Calculated properties

compound; system; method; remark; result
Mn_n cluster (n = 2) adsorbed on a 1T-phase HfS₂ monolayer; unreacted with the surface; r2SCAN+rVV10; this method missed its lab check; energy difference between heaped or upright and flat-lying structures (former minus latter) 0.70 eV
reaction Ru(tmm)(CO)3* → Ru(tmm)(CO)2* + CO* on Al-terminated RuAl(100) precovered with 1.9 tmm per nm²; 1.61 nm² cell, tmm: trimethylenemethane; RPBE//rev-vdW-DF2; it binds differently on the clean surface; transition-state destabilisation relative to the clean surface, both energies referenced to the gas (positive = less stable) 0.38 eV